Simulation summary

When Rb₂Ti₂O₅ (space group C2/m) is calculated with r2SCAN's bands and phonons, by Fröhlich's formula, the Fröhlich polaron coupling constant for the carrier type with stronger coupling, using phonons from r2SCAN is 6.9.
We ran r2SCAN's bands and phonons, by Fröhlich's formula on spinel MgIn₂Se₄ and found that its Fröhlich polaron coupling constant for the carrier type with stronger coupling, using phonons from r2SCAN is 1.3.